DFT results

the elementary step CCCCO* + * → CCC* + CO* on Ru(10-11) was studied in optB88-vdW//rev-vdW-DF2 (remark: the same calculation in rev-vdW-DF2 missed its lab check), where its activation barrier from the adsorbed reactant equals 0.38 eV. Within rev-vdW-DF2, surface decomposition of SiCl3I* to SiCl2I* + Cl* on the Si termination of TiSi2(111) in the C54 phase (remark: this method missed its lab check) is found to have an activation barrier from the adsorbed reactant of 0.49 eV and an energy of the transition state relative to the gas-phase reactant of 0.03 eV. Within r2SCAN+rVV10//rev-vdW-DF2, dissociation of adsorbed SiH3OC(CH3)(CHC(CH3)(O)) into acac* and SiH3* on Rh(211) (acac: acetylacetonate) (remark: the same calculation in rev-vdW-DF2 missed its lab check; a lower, chelated state may have been missed; the path may rise further; it probably has a faster way to split; only an estimate, as no saddle converged; the slab's lower magnetic state isn't used; further bonds break past the saddle) is found to have an activation barrier from the adsorbed reactant of 0.12 eV. Within r2SCAN+rVV10//rev-vdW-DF2, the reaction SiHCl* → SiH* + Cl* on Si-terminated MnP-type RhSi(011) (axes b < a < c) (remark: the same calculation in rev-vdW-DF2 missed its lab check) is found to have an activation barrier from the adsorbed reactant of 0.35 eV.